Simulation summary

Within r²SCAN, Nb2MoRh [P4/mmm] is found to have a volume of 16.3 Å³ per atom.

LiYSiO4 [P21/c] was studied in r²SCAN, where its volume equals 11.8 Å³ per atom.

Na4ZnPd3O8 [C2/m] was studied in r²SCAN, where its volume equals 11.4 Å³ per atom.

Within r²SCAN, Pt5YSb [P4/mmm] is found to have a volume of 18.1 Å³ per atom.